Calculated properties

Calculations on ordered MoTe0.5Se1.5 (space group P3m1, no. 156) (absolute temperature 300 K) with r2SCAN+rVV10 yield a phonon frequency below which 50% of the heat is carried for a grain size of 100 nm of 79 cm^-1 and a phonon frequency below which 90% of the heat is carried for a grain size of 100 nm of 131 cm^-1.